{"compound": "bismuth indium oxide (BiInO₃)", "space_group": "Pna2₁, #33", "method": "Boltzmann equation in r2SCAN", "off-diagonal share of the lattice thermal conductivity at 300 K from r2SCAN Boltzmann transport [%]": 14.84, "κL anisotropy (max/min) at 300 K from the r²SCAN phonon BTE": 1.19, "worst-direction phonon thermal conductivity kph at 300 K (Boltzmann transport, r2SCAN) [W/m-K]": 2.82, "mean relative phonon linewidth at 300 K (BTE, r2SCAN) [%]": 4.06, "Tr(κL)/3 at 300 K from DFT (r2SCAN) and the Boltzmann transport equation [W/m-K]": 3.05}
{"compound": "radium copper scandium oxide (Ra₂CuScO₄)", "space_group": "P4/mmm, #123", "method": "HSE06, on the structure from r2SCAN, of the electrons alone, at long wavelengths", "HSE06 birefringence": 0.003, "HSE06 refractive index": 2.043}